Computed values

1. cubic MgCuAuIn (F-43m): r2SCAN interband imaginary permittivity ε″ at 3 eV 7.1, interband imaginary permittivity ε″ at 5 eV 3.2
2. AgZr4Se8 (R-3m): r2SCAN+rVV10 interband imaginary permittivity ε″ at 0.5 eV 0.44, interband imaginary permittivity ε″ at 0.75 eV 0.23, interband imaginary permittivity ε″ at 1 eV 0.10, interband imaginary permittivity ε″ at 1.25 eV 0.28, interband imaginary permittivity ε″ at 1.5 eV 2.8, interband imaginary permittivity ε″ at 2 eV 12
3. trigonal YbAl2Si2 (P-3m1): r2SCAN interband imaginary permittivity ε″ at 3 eV 23, interband imaginary permittivity ε″ at 5 eV 12
4. orthorhombic Ca2Ag3Au4 (Fmmm): r2SCAN interband imaginary permittivity ε″ at 0.5 eV 74, interband imaginary permittivity ε″ at 0.75 eV 68, interband imaginary permittivity ε″ at 1 eV 40, interband imaginary permittivity ε″ at 1.25 eV 25, interband imaginary permittivity ε″ at 1.5 eV 19, interband imaginary permittivity ε″ at 2 eV 11
5. tetragonal La2MgHf (P4/mmm): r2SCAN interband imaginary permittivity ε″ at 0.5 eV 80, interband imaginary permittivity ε″ at 0.75 eV 57, interband imaginary permittivity ε″ at 1 eV 47, interband imaginary permittivity ε″ at 1.25 eV 36, interband imaginary permittivity ε″ at 1.5 eV 33, interband imaginary permittivity ε″ at 2 eV 21
6. Mg8PdSi2 (C2/m): r2SCAN interband imaginary permittivity ε″ at 3 eV 16, interband imaginary permittivity ε″ at 5 eV 3.6
7. monoclinic Zr3Cu2Ga4 (C2/m): r2SCAN interband imaginary permittivity ε″ at 3 eV 13, interband imaginary permittivity ε″ at 5 eV 13
8. tetragonal NiRuIn2 (P4/mmm): r2SCAN interband imaginary permittivity ε″ at 3 eV 7.8, interband imaginary permittivity ε″ at 5 eV 9.3
9. Sc2SnP (Cmcm): r2SCAN interband imaginary permittivity ε″ at 3 eV 14, interband imaginary permittivity ε″ at 5 eV 9.1
10. tetragonal V3Fe2 (P4/mmm): r2SCAN interband imaginary permittivity ε″ at 3 eV 23, interband imaginary permittivity ε″ at 5 eV 9.1
11. orthorhombic Pd5AuAs2 (Immm): r2SCAN interband imaginary permittivity ε″ at 3 eV 11, interband imaginary permittivity ε″ at 5 eV 6.7
12. Sc6In2CO (Fm-3m): r2SCAN interband imaginary permittivity ε″ at 0.5 eV 0.23, interband imaginary permittivity ε″ at 0.75 eV 0.87, interband imaginary permittivity ε″ at 1 eV 7.8, interband imaginary permittivity ε″ at 1.25 eV 16, interband imaginary permittivity ε″ at 1.5 eV 19, interband imaginary permittivity ε″ at 2 eV 20
13. tetragonal LaAu4GaAl8 (I4/mmm): r2SCAN interband imaginary permittivity ε″ at 0.5 eV 86, interband imaginary permittivity ε″ at 0.75 eV 50, interband imaginary permittivity ε″ at 1 eV 25, interband imaginary permittivity ε″ at 1.25 eV 14, interband imaginary permittivity ε″ at 1.5 eV 9.0, interband imaginary permittivity ε″ at 2 eV 11
14. tetragonal MgNiBi (P4/nmm): r2SCAN interband imaginary permittivity ε″ at 0.5 eV 25, interband imaginary permittivity ε″ at 0.75 eV 25, interband imaginary permittivity ε″ at 1 eV 18, interband imaginary permittivity ε″ at 1.25 eV 9.9, interband imaginary permittivity ε″ at 1.5 eV 7.4, interband imaginary permittivity ε″ at 2 eV 10
15. monoclinic Zr2TiN2 (C2/m): r2SCAN interband imaginary permittivity ε″ at 3 eV 12, interband imaginary permittivity ε″ at 5 eV 6.3
16. tetragonal PtCuAg2 (P4mm): r2SCAN interband imaginary permittivity ε″ at 0.5 eV 39, interband imaginary permittivity ε″ at 0.75 eV 29, interband imaginary permittivity ε″ at 1 eV 22, interband imaginary permittivity ε″ at 1.25 eV 19, interband imaginary permittivity ε″ at 1.5 eV 18, interband imaginary permittivity ε″ at 2 eV 16
17. La3Y3MgS8 (R-3m): r2SCAN interband imaginary permittivity ε″ at 3 eV 0.76, interband imaginary permittivity ε″ at 5 eV 6.6
18. tetragonal Ta3Nb4In (P4/mmm): r2SCAN interband imaginary permittivity ε″ at 3 eV 16, interband imaginary permittivity ε″ at 5 eV 15
19. tetragonal Zr3TiCu2 (P4mm): r2SCAN interband imaginary permittivity ε″ at 3 eV 11, interband imaginary permittivity ε″ at 5 eV 9.0
20. tetragonal PrPt2B2C (I4/mmm): r2SCAN interband imaginary permittivity ε″ at 3 eV 13, interband imaginary permittivity ε″ at 5 eV 7.2
21. tetragonal ScPt5B (P4/mmm): r2SCAN interband imaginary permittivity ε″ at 0.5 eV 28, interband imaginary permittivity ε″ at 0.75 eV 27, interband imaginary permittivity ε″ at 1 eV 19, interband imaginary permittivity ε″ at 1.25 eV 17, interband imaginary permittivity ε″ at 1.5 eV 19, interband imaginary permittivity ε″ at 2 eV 24
22. CuSn (Pnma): r2SCAN interband imaginary permittivity ε″ at 3 eV 12, interband imaginary permittivity ε″ at 5 eV 5.1
23. CrSe2 (P-3m1): r2SCAN+rVV10 interband imaginary permittivity ε″ at 3 eV 10, interband imaginary permittivity ε″ at 5 eV 7.9
24. rhombohedral SrSn2As2 (R-3m): r2SCAN+rVV10 interband imaginary permittivity ε″ at 0.5 eV 3.4, interband imaginary permittivity ε″ at 0.75 eV 5.6, interband imaginary permittivity ε″ at 1 eV 8.3, interband imaginary permittivity ε″ at 1.25 eV 13, interband imaginary permittivity ε″ at 1.5 eV 15, interband imaginary permittivity ε″ at 2 eV 14
25. orthorhombic TaMoB2 (Amm2): r2SCAN interband imaginary permittivity ε″ at 3 eV 15, interband imaginary permittivity ε″ at 5 eV 16
26. monoclinic HgIBr3 (C2/m): r2SCAN+rVV10 interband imaginary permittivity ε″ at 0.5 eV 2.6, interband imaginary permittivity ε″ at 0.75 eV 0.32, interband imaginary permittivity ε″ at 1 eV 0.08, interband imaginary permittivity ε″ at 1.25 eV 0.12, interband imaginary permittivity ε″ at 1.5 eV 0.19, interband imaginary permittivity ε″ at 2 eV 0.79
27. tetragonal VCuSb (P4/nmm): r2SCAN interband imaginary permittivity ε″ at 3 eV 18, interband imaginary permittivity ε″ at 5 eV 13
28. rhombohedral YSc2MgGa4 (R-3m): r2SCAN interband imaginary permittivity ε″ at 3 eV 15, interband imaginary permittivity ε″ at 5 eV 8.2
29. cubic ScMgCuAg (F-43m): r2SCAN interband imaginary permittivity ε″ at 3 eV 8.0, interband imaginary permittivity ε″ at 5 eV 8.8
30. LaRh2Ge2 (P4/nmm): r2SCAN interband imaginary permittivity ε″ at 0.5 eV 56, interband imaginary permittivity ε″ at 0.75 eV 51, interband imaginary permittivity ε″ at 1 eV 47, interband imaginary permittivity ε″ at 1.25 eV 29, interband imaginary permittivity ε″ at 1.5 eV 17, interband imaginary permittivity ε″ at 2 eV 12
31. orthorhombic Y2RhIrZn (Imm2): r2SCAN interband imaginary permittivity ε″ at 0.5 eV 32, interband imaginary permittivity ε″ at 0.75 eV 38, interband imaginary permittivity ε″ at 1 eV 37, interband imaginary permittivity ε″ at 1.25 eV 21, interband imaginary permittivity ε″ at 1.5 eV 16, interband imaginary permittivity ε″ at 2 eV 14
32. orthorhombic Zr2Cu2Al3 (Cmcm): r2SCAN interband imaginary permittivity ε″ at 3 eV 12, interband imaginary permittivity ε″ at 5 eV 12